Calculated properties

formula & symmetry & functional & mean distance between the Rb site and its first-shell neighbors [Å] \\
\hline
Rb₄NaLiB₂P₄ & Cm & r²SCAN & 3.575 \\
Rb6GaBAs4 & C2 & HSE06 & 3.744 \\
Rb6Fe2O5 & Cm & r²SCAN & 2.901 \\